Calculations on β-rubidium silanide with r2SCAN yield a rms displacement at 298 K (Rb, a) of 0.178 Å, a rms displacement at 298 K (Rb, b) of 0.175 Å, a rms displacement at 298 K (Rb, c) of 0.177 Å, a rms displacement at 298 K (Si, a) of 0.160 Å, a rms displacement at 298 K (Si, b) of 0.179 Å and a rms displacement at 298 K (Si, c) of 0.173 Å.
Calculations on scheelite-type yttrium orthovanadate (space group I4_1/a, No. 88) with r2SCAN yield a rms displacement at 298 K (Y, c) of 0.064 Å, a rms displacement at 298 K (Y, perpendicular to c) of 0.068 Å, a rms displacement at 298 K (V, c) of 0.070 Å, a rms displacement at 298 K (V, perpendicular to c) of 0.059 Å, a rms displacement at 298 K (O, c) of 0.083 Å and a rms displacement at 298 K (O, perpendicular to c) of 0.083 Å.
Calculations on Rb2NaCo(CN)6 (space group P21/c) with r2SCAN yield a rms displacement at 298 K (Rb, a) of 0.188 Å, a rms displacement at 298 K (Rb, b) of 0.171 Å, a rms displacement at 298 K (Rb, c) of 0.198 Å, a rms displacement at 298 K (Na, a) of 0.151 Å, a rms displacement at 298 K (Na, b) of 0.144 Å and a rms displacement at 298 K (Na, c) of 0.146 Å.
With r2SCAN, we obtain for Hg4OF6 (space group P63mc) a rms displacement at 298 K (Hg, c) of 0.111 Å, a rms displacement at 298 K (Hg, perpendicular to c) of 0.122 Å, a rms displacement at 298 K (O, c) of 0.098 Å, a rms displacement at 298 K (O, perpendicular to c) of 0.102 Å, a rms displacement at 298 K (F, c) of 0.146 Å and a rms displacement at 298 K (F, perpendicular to c) of 0.142 Å.
Calculations on BaCa4Co2N4 (space group P4/ncc, No. 130) with r2SCAN yield a rms displacement at 298 K (Ba, c) of 0.135 Å, a rms displacement at 298 K (Ba, perpendicular to c) of 0.091 Å, a rms displacement at 298 K (Ca, c) of 0.083 Å, a rms displacement at 298 K (Ca, perpendicular to c) of 0.088 Å, a rms displacement at 298 K (Co, c) of 0.075 Å and a rms displacement at 298 K (Co, perpendicular to c) of 0.085 Å.
With r2SCAN, we obtain for RbDyO2 (space group R-3m, No. 166) a rms displacement at 298 K (Rb, c) of 0.100 Å, a rms displacement at 298 K (Rb, perpendicular to c) of 0.108 Å, a rms displacement at 298 K (Dy, c) of 0.076 Å, a rms displacement at 298 K (Dy, perpendicular to c) of 0.062 Å, a rms displacement at 298 K (O, c) of 0.084 Å and a rms displacement at 298 K (O, perpendicular to c) of 0.079 Å.
With r2SCAN, we obtain for Pd2Al (space group Pnma) a rms displacement at 298 K (Pd, a) of 0.079 Å, a rms displacement at 298 K (Pd, b) of 0.076 Å, a rms displacement at 298 K (Pd, c) of 0.078 Å, a rms displacement at 298 K (Al, a) of 0.098 Å, a rms displacement at 298 K (Al, b) of 0.079 Å and a rms displacement at 298 K (Al, c) of 0.085 Å.
With r2SCAN, we obtain for KAl(CO3)2 (space group R-3, No. 148) a rms displacement at 298 K (O, c) of 0.116 Å and a rms displacement at 298 K (O, perpendicular to c) of 0.080 Å.
Calculations on CaTaSbO6 (space group P-31c) with r2SCAN yield a rms displacement at 298 K (Ca, c) of 0.079 Å, a rms displacement at 298 K (Ca, perpendicular to c) of 0.092 Å, a rms displacement at 298 K (Ta, c) of 0.093 Å, a rms displacement at 298 K (Ta, perpendicular to c) of 0.063 Å, a rms displacement at 298 K (Sb, c) of 0.077 Å and a rms displacement at 298 K (Sb, perpendicular to c) of 0.062 Å.
With r2SCAN, we obtain for RbNH2SO3 (space group Pbca) a rms displacement at 298 K (O, a) of 0.163 Å, a rms displacement at 298 K (O, b) of 0.170 Å and a rms displacement at 298 K (O, c) of 0.167 Å.
With r²SCAN+rVV10, we obtain for AgInGeSe4 (space group I-4, No. 82) a rms displacement at 298 K (Ag, c) of 0.161 Å, a rms displacement at 298 K (Ag, perpendicular to c) of 0.178 Å, a rms displacement at 298 K (In, c) of 0.131 Å, a rms displacement at 298 K (In, perpendicular to c) of 0.124 Å, a rms displacement at 298 K (Ge, c) of 0.111 Å and a rms displacement at 298 K (Ge, perpendicular to c) of 0.123 Å.
With r²SCAN+rVV10, we obtain for Ba4As2S (space group I-42d, No. 122) a rms displacement at 298 K (Ba, c) of 0.116 Å, a rms displacement at 298 K (Ba, perpendicular to c) of 0.115 Å, a rms displacement at 298 K (As, c) of 0.105 Å, a rms displacement at 298 K (As, perpendicular to c) of 0.110 Å, a rms displacement at 298 K (S, c) of 0.153 Å and a rms displacement at 298 K (S, perpendicular to c) of 0.112 Å.